Computed values

TaAlPb₂O₆ (R3̄, No. 148), neutral antisite Ta on the Pb sublattice, 40-atom cell
functional: PBEsol
net spin moment of the cell: 3 μB

RbK2Mn2F7 (I4/mmm), Ga substituting for Mn, 1 in 4
functional: WC
remark: not the ground state
net spin moment of the cell: 14 μB
largest spin moment on one atom: 4.599 μB

CrRbC₂O₆ (R3̄, No. 148), neutral Cr vacancy, 40-atom cell
functional: PBEsol+SOC
net spin moment of the cell: 5.998 μB
largest spin moment on one atom: 2.184 μB
largest orbital moment on one atom, in size: 0.047 μB

MnRb₂Br₄ (I4/mmm, No. 139), Ba at the Rb position, 1 in 8
functional: TASK
remark: doubtful
net spin moment of the cell: 0.000 μB
largest spin moment on one atom: 4.493 μB

Na2NiGaF7 (Imma), Cd substituting for Na (site 1 of 2), 1 in 8
functional: PBEsol
remark: not the ground state; doubtful: the moment doesn't fit the electron count, so bands are partly filled on this k-mesh
net spin moment of the cell: 7.111 μB
largest spin moment on one atom: 1.537 μB

Sb4O5Br2 (P21/c), neutral Sb vacancy (3-fold site), 44-atom cell
functional: r2SCAN
net spin moment of the cell: 1 μB
largest spin moment on one atom: 0.174 μB

rock-salt GaN (Fm3̄m, No. 225), Fe at the Ga position, 1 in 27
functional: N12
remark: doubtful
net spin moment of the cell: 1 μB
largest spin moment on one atom: 0.896 μB

CaWO4 (I41/a), Mn substituting for W, 12.5% Mn
functional: r²SCAN+rVV10
net spin moment of the cell: 1 μB
largest spin moment on one atom: 0.828 μB

YVO3 (Pnma), Br substituting for O (4-fold site), 1 in 24
functional: r²SCAN+D3(BJ)
net spin moment of the cell: 17 μB
largest spin moment on one atom: 1.767 μB

HfPbO₃ (P2₁/m, No. 11), Sb at the Pb position, 12.5% Sb
functional: PBEsol
remark: doubtful
net spin moment of the cell: 0.311 μB
largest spin moment on one atom: 0.011 μB

SnCdSc₂O₆ (R3, No. 146), Ti at the Sc position (site 2 of 2), 1 in 8
functional: r2SCAN
net spin moment of the cell: 0.926 μB
largest spin moment on one atom: 0.692 μB

Lu2Si2O7 (C2/m), Ba substituting for Lu, 1 in 6
functional: PBEsol
remark: doubtful: the moment doesn't fit the electron count, so bands are partly filled on this k-mesh
net spin moment of the cell: 0.855 μB
largest spin moment on one atom: 0.110 μB

In7P3As4 (R3), Ge substituting for As (site 2 of 2), 1 in 8
functional: TM
remark: doubtful
net spin moment of the cell: 0.245 μB
largest spin moment on one atom: 0.036 μB

MnCs₂Br₆ (Fm3̄m, No. 225), Bi at the Mn position, 1 in 4
functional: PBEsol
remark: doubtful: the moment doesn't fit the electron count, so bands are partly filled on this k-mesh
net spin moment of the cell: 9.784 μB
largest spin moment on one atom: 2.959 μB

VSc₂O₅ (I4̄, No. 82), Sb at the vanadium position (4-fold site), 1 in 5
functional: r2SCAN
net spin moment of the cell: 5 μB
largest spin moment on one atom: 1.007 μB

wadsleyite (Mg₂SiO₄), Ga at the Si position, 1 in 4
functional: r2SCAN
net spin moment of the cell: 1 μB
largest spin moment on one atom: 0.497 μB

In₂BaS₂Se₂ (Cccm, No. 66), neutral antisite Ba on the In sublattice, 28-atom cell
functional: TASK
net spin moment of the cell: 1 μB
largest spin moment on one atom: 0.168 μB

AcOBr (P4/nmm, No. 129), Se at the Br position, 25% Se
functional: PBEsol
net spin moment of the cell: 1 μB
largest spin moment on one atom: 0.554 μB

Pd₁₃Fe₃ (Amm2, No. 38), Cu at the Pd position (site 3 of 7), 1 in 26
functional: r2SCAN
remark: doubtful
net spin moment of the cell: 27.86 μB

PdRaO₂ (Cmcm, No. 63), neutral Pd vacancy, 32-atom cell
functional: LDA
remark: doubtful: the moment doesn't fit the electron count, so bands are partly filled on this k-mesh
net spin moment of the cell: 1.24 μB
largest spin moment on one atom: 0.243 μB

Al₃In₃PSb₅ (P3m1, No. 156), neutral antisite Sb on the In sublattice (next to 4 Sb), 36-atom cell
functional: r2SCAN
remark: doubtful
net spin moment of the cell: 0.126 μB
largest spin moment on one atom: 0.028 μB

Na₂RbH₃ (Immm, No. 71), neutral H interstitial, 30-atom cell
functional: PBEsol
net spin moment of the cell: 1 μB
largest spin moment on one atom: 0.031 μB

InSc₂Y₃N₆ (P3̄m1, No. 164), neutral Y vacancy (site 1 of 2), 48-atom cell
functional: PBEsol
remark: doubtful: the moment doesn't fit the electron count, so bands are partly filled on this k-mesh
net spin moment of the cell: 0.890 μB
largest spin moment on one atom: 0.158 μB

H4Pb2CuO4Cl2 (P4mm), Se substituting for Cl (1-fold site), 1 in 4
functional: WC
net spin moment of the cell: 3 μB
largest spin moment on one atom: 0.705 μB